Crystal; Space group; System; expt.; Theory; Result
Sn2Sb2SeTe4; Cm; -; -; DFT-PBEsol; "unit-cell edge length a 13.52 Å; unit-cell parameter b 6.113 Å; unit cell dimension c 9.589 Å; ρ_calc 6.285 g cm⁻³; ⟨d_NN⟩ 2.916 Å; lattice angle β of the conventional cell 134.5 °"
MoN; P63/mmc; +1% equibiaxial strain in (0001); unstrained MoN (hexagonal): density 9.18 g/cm³ (theoretical density); DFT-PBEsol; "unit-cell edge length a 2.858 Å; unit cell dimension c 11.24 Å; ρ_calc 9.190 g cm⁻³; ⟨d_NN⟩ 2.153 Å; shortest bond length from Mo to its first coordination sphere 2.138 Å; longest Mo bond length in the first coordination shell 2.196 Å"
SnMoS4; Cm; +0.8% uniaxial deformation along [010]; -; PBE+D3(BJ); "unit-cell edge length a 11.38 Å; unit-cell parameter b 3.382 Å; unit cell dimension c 6.239 Å; ρ_calc 4.823 g cm⁻³; ⟨d_NN⟩ 2.440 Å; shortest bond length from Mo to its first coordination sphere 2.370 Å"
Mo6PtAl; Pm-3; +1.5% uniaxial deformation along [111]; -; DFT-PBEsol; "unit-cell edge length a 4.949 Å; ρ_calc 10.93 g cm⁻³; ⟨d_NN⟩ 2.512 Å; shortest bond length from Al to its first coordination sphere 2.745 Å; longest Al bond length in the first coordination shell 2.768 Å; average lateral strain -0.485 %"